Computed values

## anion-site S-doped P21/c monoclinic Hf$_{0.5}$Zr$_{0.5}$O$_{2}$ at 1.56% of anion sites, stress-free, one quasi-random Hf16Zr16O63S cell
LDA results
remark: not checked against measurements
min(a$_{pc}$, b$_{pc}$, c$_{pc}$): 5.070 Å
intermediate axis length of the pseudocubic unit cell: 5.196 Å
longest pseudocubic lattice parameter: 5.196 Å

## polar orthorhombic ZrO$_{2}$ (space group Pca2₁), clamped to the polar phase's (101) plane at 0% biaxial strain, in its own lowest orientation
LDA results
remark: not checked against measurements
min(a$_{pc}$, b$_{pc}$, c$_{pc}$): 5.016 Å
intermediate axis length of the pseudocubic unit cell: 5.031 Å
longest pseudocubic lattice parameter: 5.213 Å

## polar orthorhombic (Pca21) Hf0.5Zr0.5O2 with Al on 12.5% of the cation sites and compensating vacancies on 3.12% of the O sites, clamped to the polar phase's (111) plane at 0% biaxial strain, in its own lowest orientation, one quasi-random Hf14Zr14Al4O62 cell
PBEsol results
remark: not checked against measurements; the best-oriented polar phase is strongly distorted
min(a$_{pc}$, b$_{pc}$, c$_{pc}$): 4.988 Å
intermediate axis length of the pseudocubic unit cell: 5.031 Å
longest pseudocubic lattice parameter: 5.216 Å

## P21/c Hf$_{0.5}$Zr$_{0.5}$O$_{2}$ with 3.12% of the cations replaced by Sr and 3.12% by W, stress-free, one quasi-random Hf15Zr15SrWO64 cell
r2SCAN+rVV10 results
remark: not checked against measurements
min(a$_{pc}$, b$_{pc}$, c$_{pc}$): 5.121 Å
intermediate axis length of the pseudocubic unit cell: 5.220 Å
longest pseudocubic lattice parameter: 5.267 Å

## Ti-doped antipolar orthorhombic Pbca Hf$_{0.5}$Zr$_{0.5}$O$_{2}$ with 12.5% of the cation sites occupied by Ti, clamped to the polar phase's (111) plane at -2% biaxial strain, in its own lowest orientation, one quasi-random Hf14Zr14Ti4O64 cell
PBEsol results
remark: not checked against measurements
min(a$_{pc}$, b$_{pc}$, c$_{pc}$): 4.936 Å
intermediate axis length of the pseudocubic unit cell: 4.993 Å
longest pseudocubic lattice parameter: 5.169 Å

## polar o-Hf$_{0.5}$Zr$_{0.5}$O$_{2}$ with 3.12% of the cations replaced by Ba and 1.56% of the O sites left vacant as compensation, clamped to the polar phase's (111) plane at -2% biaxial strain, in its own lowest orientation, one quasi-random Zr16Hf15BaO63 cell
r2SCAN+rVV10 results
remark: not checked against measurements
min(a$_{pc}$, b$_{pc}$, c$_{pc}$): 5.007 Å
intermediate axis length of the pseudocubic unit cell: 5.051 Å
longest pseudocubic lattice parameter: 5.225 Å

## P21/c HfO$_{2}$ with 6.25% of the cations replaced by Si and 6.25% by Ti, stress-free, one quasi-random Hf28Si2Ti2O64 cell
HSE06 results
remark: not checked against measurements; the monoclinic phase is strongly distorted; a more distorted form of the stress-free monoclinic phase is lower
min(a$_{pc}$, b$_{pc}$, c$_{pc}$): 5.087 Å
intermediate axis length of the pseudocubic unit cell: 5.093 Å
longest pseudocubic lattice parameter: 5.320 Å

## polar o-HfO$_{2}$ with 6.25% of the cations replaced by Gd and 1.56% of the O sites left vacant as compensation, clamped to the polar phase's (001) plane at -2% biaxial strain, in its own lowest orientation, one quasi-random Hf30Gd2O63 cell
PBEsol results
remark: not checked against measurements
min(a$_{pc}$, b$_{pc}$, c$_{pc}$): 4.935 Å
intermediate axis length of the pseudocubic unit cell: 5.142 Å
longest pseudocubic lattice parameter: 5.268 Å

## P21/c HfO$_{2}$ with 3.12% of the cations replaced by Sr and 6.25% by Ta, stress-free, one quasi-random Hf29Ta2SrO64 cell
LDA results
remark: not checked against measurements
min(a$_{pc}$, b$_{pc}$, c$_{pc}$): 5.056 Å
intermediate axis length of the pseudocubic unit cell: 5.151 Å
longest pseudocubic lattice parameter: 5.215 Å

## HfO$_{2}$ in the polar orthorhombic (Pca2₁) phase with anion-site N (3.12%) and compensating vacancies on 1.56% of the O sites, clamped to the polar phase's (111) plane at 0% biaxial strain, in its own lowest orientation, Hf32O61N2 cell
r2SCAN+rVV10 results
remark: not checked against measurements
min(a$_{pc}$, b$_{pc}$, c$_{pc}$): 5.020 Å
intermediate axis length of the pseudocubic unit cell: 5.061 Å
longest pseudocubic lattice parameter: 5.237 Å

## P42/nmc tetragonal ZrO$_{2}$, Nd on 6.25% of cation sites, compensating O vacancies on 1.56% of O sites, clamped to the polar phase's (001) plane at -2% biaxial strain, in its own lowest orientation, one quasi-random Zr30Nd2O63 cell
LDA results
remark: not checked against measurements
min(a$_{pc}$, b$_{pc}$, c$_{pc}$): 4.938 Å
intermediate axis length of the pseudocubic unit cell: 5.110 Å
longest pseudocubic lattice parameter: 5.129 Å

## O-deficient antipolar orthorhombic (Pbca) ZrO$_{2}$ with 3.12% of the O sites vacant, uncompensated, clamped to the polar phase's (001) plane at 0% biaxial strain, in its own lowest orientation, Zr32O62 cell
r2SCAN+rVV10 results
remark: not checked against measurements
min(a$_{pc}$, b$_{pc}$, c$_{pc}$): 5.030 Å
intermediate axis length of the pseudocubic unit cell: 5.063 Å
longest pseudocubic lattice parameter: 5.269 Å